First-principles data

* hexagonal ZrO [P-62m]: a learned potential, on slabs that it relaxed and DFT didn't ⟨γ⟩_Wulff (MLIP-relaxed slabs, not DFT-relaxed) 1.92 J m-2, percentage area of the dominant form in the equilibrium habit, from slabs optimised with a machine-learned interatomic potential and not DFT 56 %, flatness of the Wulff construction from slabs optimized with a machine-learned interatomic potential and not with DFT 1.1, Wulff shape elongation (MLIP-relaxed slabs, no DFT relaxation) 1, sphericity of the equilibrium crystal shape from slabs relaxed with a machine-learning potential rather than DFT 0.93
* Cs2Sr2HfTi2O8F2 [Fmm2]: r2SCAN+rVV10 density ρ 5.77 g/cm3, decomposition energy (negative if stable) 53 meV/atom, cohesive energy of the solid 6.13 eV/atom
* Cu4Ti3O8 [R-3m]: r2SCAN meta-GGA magnetic moment 0.00 μ_B/atom
* TiW7 [P4/mmm], (100) surface: the study of adsorption in HSE06+D4 (starting from r2SCAN's structures) energy of adsorption of hydrogen from D4-corrected HSE06 -1.27 eV
* TcIn7Ga24P32 [P-43m]: r2SCANh atomic volume 21.2 Å^3/atom
* TaNiB2 (001) surface [Pnma], NM calculation: r2SCAN meta-GGA E_vac − EF 4.86 eV
* Ac7O8Te2 [I4/mmm]: r2SCAN+D4 E_f -3.27 eV/atom
* PdAl3 [Cmcm], (112) surface: DFT (PBEsol) specific surface energy 1.16 J m-2